Y8C3NS4 (R-3m), Cl_S (site 2 of 2), 1-in-8 replacement; r2SCAN+rVV10+SOC; density of electronic states g(E) within roughly 0.4 eV on either side of the Fermi level: 0.183 states/eV per atom
CdGaBiTe (R3m); BEEF-vdW; density of electronic states g(E) within roughly 0.4 eV on either side of the Fermi level: 0.076 states/eV per atom
Nb2VSi2 (P4/mbm); PBEsol; density of electronic states g(E) within roughly 0.4 eV on either side of the Fermi level: 0.679 states/eV per atom
Fe4Ir3Ni (C2/m), Co substituting for Fe, 1 in 16; PBEsol (remark: not the ground state); density of electronic states g(E) within roughly 0.4 eV on either side of the Fermi level: 1.269 states/eV per atom; spin polarisation of the electronic states near the Fermi level: 9.47 %; cell spin magnetic moment: 35.37 Bohr magnetons; largest on-site spin moment: 2.231 Bohr magnetons